Simulation summary

| Formula | System | Functional | Result |
|---|---|---|---|
| zincblende GeSi | Re_Si defect | DD-RSH-CAM | nearest-neighbor Re-Ge distance (charge state +1) 2.46 angstrom; magnitude of the Re displacement from its lattice site for defect charge +1 0.15 angstrom; nearest-neighbor Re-Ge distance (charge state 0) 2.41 angstrom; magnitude of the Re displacement from its lattice site for defect charge 0 0.11 angstrom; nearest-neighbor Re-Ge distance (charge state -1) 2.38 angstrom; magnitude of the Re displacement from its lattice site for defect charge -1 0.02 angstrom |
| Ge | Re_Ge defect | HSE06 | nearest-neighbor Re-Ge distance (charge state 0) 2.43 angstrom; magnitude of the Re displacement from its lattice site for defect charge 0 0.06 angstrom; nearest-neighbor Re-Ge distance (charge state -1) 2.39 angstrom; magnitude of the Re displacement from its lattice site for defect charge -1 0.01 angstrom |